DFT results

Crystal & Case & Theory & Remark & Thermodynamically stable charge state across the entire band gap of Si [e] \\
\hline
vacant O site with F introduced at the defect near the boundary between HfSiO$_{4}$ and (001)-oriented Si & 0.4 Å into amorphous HfSiO$_{4}$ from interface 1, the upper Si(001) face against HfSiO$_{4}$ & HISS & one site in one model; shallow levels aren't counted & 1 \\
Si dangling bond (backed by three O) with P in place of the Si near the interface of SiO2 on Si(001) (model 2) & z = 2.6 Å into amorphous SiO$_{2}$, with z = 0 at interface 1 & HISS & one site in one model; shallow levels aren't counted & 0.00 \\
O vacancy near the interface of ZrO$_{2}$/SiO$_{2}$ on the (001) surface of Si & a-ZrO$_{2}$, 4.7 Å from interface 3 = 2nd SiO$_{2}$/ZrO$_{2}$ interface, 3×Zr coordination & HISS & one site in one model; shallow levels aren't counted; the defect moves or rebonds away from this site; a lower structure may be missing & 2 \\